| Formula | Symmetry | Functional | Result |
|---|---|---|---|
| MgZnO2 | P3m1 | PET-OMAD-S+D3(BJ) (machine-learned potential) | volume 11.6 Å³ per atom |
| AgAsS2 | R-3m | MACE-MPA-0 (machine-learned potential) | energy of formation -0.04 eV per atom |